formula, symmetry, theory, result
ZnBeS₂, P3m1, DFT (r2SCAN), electron density of states mass 1.9 m_e; effective density of conduction states at 300 K 6.5e+19 per cm³; distance to the next conduction band 0.78 eV; hole mass 1.0 m_e; hole density of states mass 1.8 m_e; effective density of valence states at 300 K 5.8e+19 per cm³
HgScF₅, Immm, r2SCAN+rVV10, electron density of states mass 0.72 m_e; effective density of conduction states at 300 K 1.5e+19 per cm³; distance to the next conduction band 2.66 eV; hole mass 1.8 m_e; hole density of states mass 5.7 m_e; effective density of valence states at 300 K 3.4e+20 per cm³
PrHo₃S₆, P2₁/m, DFT (r2SCAN), electron density of states mass 0.80 m_e; effective density of conduction states at 300 K 1.8e+19 per cm³; distance to the next conduction band 0.62 eV; hole mass 0.74 m_e; hole density of states mass 0.97 m_e; effective density of valence states at 300 K 2.4e+19 per cm³
KNiAsO₄, R3̄, r2SCAN+U, electron density of states mass 0.46 m_e; effective density of conduction states at 300 K 7.9e+18 per cm³; distance to the next conduction band of its spin 0.50 eV; hole mass 12 m_e; hole density of states mass 12 m_e; effective density of valence states at 300 K 1.1e+21 per cm³
Rb₂Cd₂O₃, P2₁/c, DFT (r2SCAN), electron density of states mass 0.23 m_e; effective density of conduction states at 300 K 2.7e+18 per cm³; distance to the next conduction band 3.54 eV; hole mass 1.4 m_e; hole density of states mass 2.1 m_e; effective density of valence states at 300 K 7.6e+19 per cm³
K2InCl3, Pmmn, r2SCAN+rVV10, electron density of states mass 2.7 m_e; effective density of conduction states at 300 K 1.1e+20 per cm³; distance to the next conduction band 0.00 eV; hole mass 1.0 m_e; hole density of states mass 3.6 m_e; effective density of valence states at 300 K 1.7e+20 per cm³
Cs3VF6, P21/c, r2SCAN+U, electron density of states mass 16 m_e; effective density of conduction states at 300 K 1.7e+21 per cm³; distance to the next conduction band of its spin 0.00 eV; distance to the conduction bottom of the other spin 1.22 eV; hole density of states mass 27 m_e; effective density of valence states at 300 K 3.6e+21 per cm³
Cm₃NbO₇, Cmcm, DFT (r2SCAN), electron density of states mass 5.5 m_e; effective density of conduction states at 300 K 3.2e+20 per cm³; distance to the next conduction band of its spin 0.00 eV; hole mass 23 m_e; hole density of states mass 25 m_e; effective density of valence states at 300 K 3.1e+21 per cm³
KAgPS₃, C2/m, r2SCAN+rVV10, electron density of states mass 1.0 m_e; effective density of conduction states at 300 K 2.6e+19 per cm³; distance to the next conduction band 0.93 eV; hole mass 0.82 m_e; hole density of states mass 0.93 m_e; effective density of valence states at 300 K 2.3e+19 per cm³
C₁₆H₁₈BrNO₂, P2₁, r2SCAN+rVV10, electron density of states mass 4.8 m_e; effective density of conduction states at 300 K 2.6e+20 per cm³; distance to the next conduction band 0.00 eV; hole mass 24 m_e; hole density of states mass 12 m_e; effective density of valence states at 300 K 9.9e+20 per cm³
CaCdSiO₄, Pnma, DFT (r2SCAN), electron density of states mass 0.45 m_e; effective density of conduction states at 300 K 7.5e+18 per cm³; distance to the next conduction band 1.02 eV; hole mass 2.5 m_e; hole density of states mass 2.6 m_e; effective density of valence states at 300 K 1.1e+20 per cm³
RbNa2MnH6, P21/c, DFT (r2SCAN), electron density of states mass 1.8 m_e; effective density of conduction states at 300 K 5.8e+19 per cm³; distance to the next conduction band of its spin 0.01 eV; hole mass 17 m_e; hole density of states mass 11 m_e; effective density of valence states at 300 K 9.2e+20 per cm³